ScCu$_{2}$Bi$_{2}$O$_{4}$S$_{2}$ (space group I4/mmm) / r2SCAN+rVV10 / states at the Fermi level 0.22 per eV per atom
Au$_{10}$LaBa (space group Pmmm) / r2SCAN / nearest neighbours (Au–Au) 2.80 Å / nearest neighbours (La–Au) 3.21 Å / nearest neighbours (Ba–Au) 3.34 Å
Sn$_{2}$RhLa (space group Cmcm) / r2SCAN / electrons per atom (filled shells, La 5d) 2.1 / band centre from the Fermi level (filled shells, La 5d) -2.33 eV / electrons per atom (filled shells, La 4f) 0.2 / band centre from the Fermi level (filled shells, La 4f) -1.57 eV / electrons per atom (filled shells, Rh 4d) 8.5 / band centre from the Fermi level (filled shells, Rh 4d) -2.35 eV
La2AuGa (space group P21/m) / r2SCAN / unscreened plasma energy of free electrons 2.45 eV / least unscreened plasma energy over polarisations 2.21 eV / lowest plasmon 12.14 eV / plasmonic quality −ε1/ε2 at 633 nm 0.19 / sunlight absorbed by an opaque piece 42 % / daylight through a 10 nm film 30 %
trigonal NpPbLiCl6 (space group P-31c, No. 163) / r2SCAN+rVV10 / volume 27.4 Å³ per atom
HoTb$_{2}$PmN$_{4}$ (space group P2/m) / HSE06 (remark: 4f levels left out) / computed band gap 0.74 eV
CrW$_{4}$Ta (space group P4/mmm) / r2SCAN / volume 15.5 Å³ per atom
Ga$_{2}$MoHf (space group Pnma) / r2SCAN / absorption of a small sphere in water (400 to 700 nm) 10 μm²/μm³ / absorption of a small sphere in water (700 to 1350 nm) 4.7 μm²/μm³